Computed values

With PW91, we obtain for CsCl-type LiAu a volume of 15.3 Å3/atom.
With DFT-PBE, we obtain for La4AgHgCu2Sb8 (space group I-42m) (-2% uniaxial strain along [001]) (remark: doubtful) a DOS within ~0.4 eV of EF of 0.225 states/eV per atom and an elastic strain energy of 2.081 meV atom⁻¹.